Formula  Case  Functional  Remark  Result
monoclinic HfO2  point defect Ni_Hf, charge -1, spin 1/2, about C1 symmetry, nucleus: O with 3 Hf at 2.13 to 2.30 Å and 1 Ni at 2.22 Å, 2.22 Å from the atom with the most spin  HSE  the ground state is unsure  spin-up minus spin-down p occupation in the atom's PAW sphere -0.010 electrons
amorphous In-Ga-O with In:Ga = 2:1  O atom (bonded to 3 In and 1 Ga; 2.89 Å from the defect) at an O vacancy holding one H (charge -1; as H on metal; the missing O was bonded to 2 In and 1 Ga; nearest metals In at 1.8 Å, In at 2.2 Å, Ga at 2.9 Å, Ga at 3.2 Å and Ga at 3.2 Å)  r²SCAN  not checked against measurements; a learned potential made the glass; it may ionize in a larger cell; metals trap two of the electrons, and in HSE06 such forms are almost never as stable as charge +1; without the cell's charged background, about 0.2 eV higher per unit of positive charge; with the core hole its sign may differ  O 1s BE shift (initial state only) vs. mean O BE of the defect-free film 0.32 eV; O 1s BE shift (initial state only, same atom, defective minus pristine) 0.04 eV
bare Ru(0001)  reaction [C4H9S]* + Hf(NMe2)4 → NMe2* + [C4H9S]Hf(NMe2)3 (Hf(NMe2)4 = tetrakis(dimethylamido)hafnium) at a full inhibitor layer of butanethiol (bound by BuSH → C4H9S* + ½ H2; 5.7 per nm²), 1.57 nm² cell, gas at 10 Pa  transition-state theory on r2SCAN+rVV10  not checked against measurements; a surface atom is drawn up, over an unknown barrier; an inhibitor lifts off the surface, over an unknown barrier; from a constrained structure, not a true saddle; with estimated vibrations  log10 A (s⁻¹), reaction from the adsorbed state, 250 °C 8.6; common logarithm of the forward reaction rate coefficient (per second, from the adsorbed state) at 250 °C -41.1
β-Si3N4(0001) with 6.0 NH2 and 6.0 NH per nm²  C atom (in C9H21O3Ti; bonded to H, O and 2 C; one of 3 alike) of the adsorbed product of the step N-H* + Ti(OiPr)4 → N-Ti(OiPr)3* + iPrOH, coverage 0.67 per nm²  PBEsol ΔSCF on r2SCAN+rVV10 geometries  its lab check passed, but had no case like this; the product may have lower forms  C 1s XPS binding energy referred to the vacuum level of the surface before adsorption and calibrated to a single measured peak 290.79 eV